DFT results

* bixbyite indium oxide, substitutional Ir on the In site, on the 8a site with 6 O neighbours at a mean 2.18 Å, in the growth that favours it most, with chemical potentials relative to the elements of 0 eV for Ir and -2.49 eV for In: r2SCAN with HSE06 band edges (remark: a lower state may be missing; the defect may not keep this charge in a larger cell; an unsure finite-size correction; not checked against measurements) formation energy with Fermi level at valence band top (charge +4) -3.03 eV
* Ag_Mo in a-MoN, mean over sites: r²SCAN (remark: a learned potential made the glass) Bader charge of Ag 0.24 e, Bader volume of Ag 15.3 Å³, magnetic moment of Ag 0.0 μB, distance from Ag to its nearest atom 2.21 Å
* a free-standing (100) film of 6 cation layers cut from β (C2/m) Ga2O3, indexed on a 12.2 × 3.0 × 5.8 Å cell, at -2% biaxial strain, bare: r2SCAN+rVV10 (remark: not checked against measurements; the k-mesh can miss a band edge) ionisation energy (mean of both faces) 7.38 eV, electron affinity (mean of both faces) 4.36 eV, calculated band gap (counting any surface states) 3.02 eV
* reaction TiBr* + H* → Ti* + HBr* on Si-terminated C49-TiSi2(021) (axes a < c < b): rev-vdW-DF2 (remark: this method puts whole depositions too far uphill) reaction energy (each species adsorbed separately) 2.38 eV
* intermediate minimum on the potential energy surface for the gas-phase ligand exchange ZrCl4 + AlH3 → ZrHCl3 + AlH2Cl, singlet, with both the old and the new bonds: PW6B95-D3(BJ)//ωB97X-D3(BJ) (remark: not checked against measurements) enthalpy at 298 K relative to the separated reactants -111.2 kJ/mol
* gas-phase reaction Ta(NtBu)(OiPr)3 → Ta(NtBu)H(OiPr)2 + Me2CO: transition-state theory on r2SCAN-D4//PBE0-D3(BJ) (remark: not checked against measurements; the saddle lies below the separated products) log10 of the high-pressure rate constant in s⁻¹ (200 °C) -6.8, log10 of the high-pressure rate constant in s⁻¹ (300 °C) -3.2, log10 of the high-pressure rate constant in s⁻¹ (400 °C) -0.6
* removal of OH from gaseous MgBr(OH) to leave MgBr: r2SCAN-D4//ωB97X-D3(BJ) (remark: not checked against measurements) bond dissociation energy at 0 K 4.43 eV
* methylated silica glass (SiCOH) with three Si atoms per methyl group (simulation cell Si30C10O55H30), one Ne atom, at one cell's lowest site, centred 2.41 Å from the nearest atom of the undisturbed glass, closest contact Ne to H 2.53 Å: PBE0-D3(BJ) on r2SCAN+rVV10 geometries (remark: not checked against measurements; the glass is a bond-switching model) solution energy (from the free gas, negative if bound) -0.07 eV
* MeOH adsorbed on Si(100)-(2×1), with one F on each dimer atom, coverage 0.85 per nm², intact: HSE06-D3//r2SCAN+rVV10 (remark: not checked against measurements) adsorption energy (negative if bound) -0.47 eV
* subsurface interstitial H under the Si-terminated PtSi(011) surface, axes b < a < c, 1.3 H atoms/nm², most stable site 2.37 to 4.73 Å deep: rev-vdW-DF2 (remark: this method missed its lab check on pure metals) absorption energy (H taken from gaseous ½ H2, negative if exothermic) 1.40 eV
* melt-quenched amorphous InGaZnO4 (quench rate 270 K/ps), O atom (neighbours In at 2.06 Å (which has 5 O), In at 2.06 Å (5 O), In at 2.10 Å (5 O); 3.3 Å from the defect) at an O vacancy (charge 0; the missing O was bonded to 2 In and 1 Ga; nearest metals Ga at 1.6 Å, In at 1.7 Å, In at 2.5 Å, In at 3.5 Å and In at 3.5 Å), 1 eV broadening, energy scale calibrated to ZnO's measured peak: LAK with a full core hole on r2SCAN geometries (remark: such values missed their lab check; a learned potential made the glass) onset of the O K-edge absorption (where the cross-section reaches 0.25 Mb) 531.20 eV, centroid of the O K-edge absorption (over 528 to 548 eV) 538.64 eV, peak energy of the O K-edge absorption (1st of 3 peaks) 532.4 eV, peak energy of the O K-edge absorption (2nd of 3 peaks) 536.4 eV, peak energy of the O K-edge absorption (3rd of 3 peaks) 544.5 eV
* clean cobalt (0001) versus OH-terminated amorphous SiO2 (4.1 OH/nm²), initial uptake of HfCl4 after the inhibitor acetylacetone (enol) (100 Pa; a layer with a one-molecule gap in each cell wherever it stays), precursor at 10 Pa: transition-state theory on rev-vdW-DF2//r2SCAN+rVV10 (no better than guessing on published processes) (remark: this method missed its lab check on sticking probabilities; first steps on ideal surfaces, not a film's selectivity; one patch of a glass that a learned potential made; the limits are for a further step that takes 1 s or no time; the slab has a lower form; this approach missed its lab check on selectivity; uptake on Co(0001) may be too high) lower limit of log10 of the uptake rate on Co(0001) over that on SiO2 (350 °C) -1.5, upper limit of log10 of the uptake rate on Co(0001) over that on SiO2 (350 °C) 1.0
* Al(CH3CH(CH2)CH3)(Me-amd)* → Al(CH3CH(CH2)CH3)* + Me-amd* on the Al/Co-terminated CoAl(110) surface, Me-amd: N,N'-dimethylacetamidinate: optB88-vdW//rev-vdW-DF2 (remark: the same calculation in rev-vdW-DF2 missed its lab check) activation barrier from the adsorbed reactant 0.26 eV
* initially clean Al(111) after adsorption of 7.3 Br atoms per nm², 0.83 nm² cell: r2SCAN+rVV10 (remark: a rebuilt layer, which a real surface needn't reach) mean Bader charge before the modification (surface Al bonded to 1 Br of the added atoms) 0.01 e, mean Bader charge after the modification (surface Al bonded to 1 Br of the added atoms) 0.38 e, mean length of the intact back bonds to Al before the modification (surface Al bonded to 1 Br of the added atoms) 2.834 Å, mean length of the intact back bonds to Al after the modification (surface Al bonded to 1 Br of the added atoms) 2.845 Å
* extra F atom at an interstitial site in a stack of monoclinic HfO2(010) between TiN(001) electrodes, 2.0 Å from the electrode's outer plane at interface 1, 9.4×10¹³ per cm²: LAK (remark: one site in one model; the defect moves or rebonds away from this site; includes another atom's leaving its site; includes a wider rearrangement of the stack; not checked against measurements) formation energy at the electrode's Fermi level (against F2 molecules) -5.97 eV
* the aqueous cleavage of the Si-O bond of Si(OSiH3)(OH)F-OSiH3 (a cluster model of SiO2) by HF with H3O⁺, 3 further explicit waters, etchant at 1 mol/L, its parts already together, associative path: PBE0-D3(BJ)/SMD//B3LYP-D4 (remark: this method missed its lab check) Gibbs energy of the reactant complex relative to the separated reactants (25 °C) 26.7 kJ/mol, Gibbs energy of the first transition state relative to the separated reactants (Si-F forms and H transfer, 25 °C) 59.9 kJ/mol, Gibbs energy of the first intermediate relative to the separated reactants (adduct, 25 °C) 44.4 kJ/mol, Gibbs energy of the second transition state relative to the separated reactants (H transfer, 25 °C) 44.6 kJ/mol, Gibbs energy of the second intermediate relative to the separated reactants (adduct, 25 °C) 36.0 kJ/mol, Gibbs energy of the third transition state relative to the separated reactants (Si-O breaks, 25 °C) 47.9 kJ/mol